{"formula": "naumannite (Ag2Se)", "xc": "r2SCAN", "mean atoms-in-molecules (AIM) charge on Ag [e]": 0.29, "mean atoms-in-molecules (AIM) charge on Se [e]": -0.58}
{"formula": "ZnSeO4", "sg": "I-4", "xc": "r2SCAN", "cell volume per atom [Å3/atom]": 16.7}
{"formula": "orthorhombic Cs2P2S6", "sg": "#71", "xc": "r²SCAN+rVV10 shifted to the HSE06 gap", "n(0)": 2.03, "ion-clamped dielectric constant": 4.10, "refractive index at 589 nm": 2.10, "static electronic birefringence": 0.183, "birefringence at 589 nm": 0.221, "Abbe number (ν_d)": 16}
{"formula": "Li6Si2O7", "sg": "P-421m", "xc": "r2SCAN", "electron density-of-states effective mass [mₑ]": 0.65, "N_C (300 K) [per cm³]": 1.3e+19, "energy difference between the first and second conduction bands [eV]": 2.08, "m_h* [mₑ]": 9.0, "valence band DOS mass [mₑ]": 13, "effective density of states in the valence band at room temperature [per cm³]": 1.1e+21}
{"formula": "C22H24N2O6S", "sg": "P1", "xc": "r²SCAN+rVV10", "bulk modulus B [GPa]": 12}
{"formula": "trigonal GeAsTe3", "sg": "#162", "xc": "HSE06", "calculated E_g (direct) [eV]": 0.80, "bandgap calculated with spin–orbit coupling (SOC) [eV]": 0.53, "calculated min. direct gap (incl. SOC) [eV]": 0.58}
{"formula": "trigonal CsYVBr6", "sg": "#149", "xc": "r²SCAN+U+rVV10", "vanadium electric field gradient (V_zz) [×10²¹ V/m²]": -0.171, "EFG asymmetry parameter η at the V site": 0.00, "magnitude of C_Q(V) [MHz]": 0.215, "highest-frequency V NQR line [MHz]": 0.046, "bromine electric field gradient (V_zz) [×10²¹ V/m²]": -11.7, "EFG asymmetry parameter η at the Br site": 0.48}
{"formula": "monoclinic La8In2Al", "sg": "#12", "xc": "r2SCAN", "magnitude of C_Q(Al) [MHz]": 5.10, "highest-frequency Al NQR line [MHz]": 1.38}
{"formula": "monoclinic Rb3Cu2CoF9", "sg": "#5", "xc": "r²SCAN+U", "number of 2p electrons per fluorine atom in filled states": 5.8, "occupied F 2p band centre relative to the VBM [eV]": -3.24}
{"formula": "farringtonite-type Co3(PO4)2", "sg": "#14", "xc": "r²SCAN+U", "valence-band hole effective mass at an angle of 23° to the reciprocal axis a* [mₑ]": 5.6, "hole effective mass along the b axis [mₑ]": 6.0}
{"formula": "CrB-type MnB", "xc": "r2SCAN", "ħω_p [eV]": 3.62, "RMS Fermi velocity [×10⁵ m/s]": 3.67, "ρλ [×10⁻¹⁶ Ω m²]": 15.1, "minimum unscreened plasma frequency [eV]": 3.13, "largest intraband plasma frequency [eV]": 3.88, "figure of merit ρλ along the optimal transport axis [×10⁻¹⁶ Ω m²]": 12.1}
{"formula": "Mg6Au10Zn", "sg": "P-31m", "xc": "r2SCAN", "cell volume per atom [Å3/atom]": 17.7}
{"formula": "Sc2InAl", "sg": "Cmmm", "xc": "r2SCAN", "maximum spin moment within an atomic sphere [μ_B]": 0.34, "E(best non-AM order) − E(best AM order) [meV per magnetic atom]": -35}
{"formula": "orthorhombic LiMgPtO4", "sg": "#74", "xc": "r2SCAN", "ΔH_f [eV/atom]": -1.58}
{"formula": "triclinic Gd2Ge2O7", "sg": "#1", "xc": "r2SCAN", "average Bader volume per Gd atom [Å3]": 14.3, "average Bader volume per Ge atom [Å3]": 7.8, "average Bader volume per O atom [Å3]": 14.1}
{"formula": "NiAs-type AlAs", "sg": "P63/mmc", "xc": "r2SCAN", "CIE L*": 79, "CIELAB a*": -2, "colour coordinate b*": 7, "C*_ab": 8}
{"formula": "monoclinic LaP5", "sg": "#11", "xc": "r²SCAN+SOC", "valence-band spin-splitting energy [meV]": 0.00, "VB spin-splitting coefficient α [eV Å]": 0.00, "CB spin splitting [meV]": 0.00, "spin-splitting strength α in the conduction band [eV Å]": 0.00}
{"formula": "tetragonal Mg14ZnAl", "sg": "#123", "xc": "r2SCAN", "width of the photon-energy range with hyperbolic dispersion [eV]": 0.00, "mean ε2 over 800–2500 nm (interband only, no Drude term)": 62}
{"formula": "monoclinic Mo2Ga4Al3", "sg": "#12", "xc": "r2SCAN", "interband imaginary permittivity ε″ at 3 eV": 23, "interband imaginary permittivity ε″ at 5 eV": 19}
{"formula": "monoclinic NiC4O4·4H2O", "sg": "#15", "xc": "r²SCAN+U+rVV10", "magnetization M [Bohr magnetons per atom]": 0.00}
{"formula": "monoclinic PtSnSb", "sg": "#10", "xc": "r2SCAN", "reflectance at a wavelength of 450 nm [%]": 55, "reflectance at a wavelength of 550 nm [%]": 52, "reflectance at a wavelength of 633 nm [%]": 49, "reflectance at a wavelength of 650 nm [%]": 49}
{"formula": "AgSbSe2", "sg": "C2/c", "xc": "r²SCAN+rVV10", "average Bader volume per Ag atom [Å3]": 21.3, "average Bader volume per Sb atom [Å3]": 24.6, "average Bader volume per Se atom [Å3]": 27.7}
{"formula": "CaYCuTe2Se", "sg": "Cmcm", "xc": "r²SCAN+rVV10", "formation energy relative to the convex hull [meV/atom]": 36, "atomisation energy per atom [eV/atom]": 4.53, "density [g/cc]": 5.63, "ΔH_f (incl. SOC) [eV/atom]": -1.459}
{"formula": "monoclinic MgPSe2S", "sg": "#12", "xc": "r²SCAN+rVV10", "modulus of rigidity (G) [GPa]": 17.5, "E-modulus [GPa]": 43.8, "negative ratio of transverse to axial strain": 0.25, "density [g/cc]": 3.55, "modulus of hydrostatic compression [GPa]": 23.9, "universal anisotropic index": 5.0}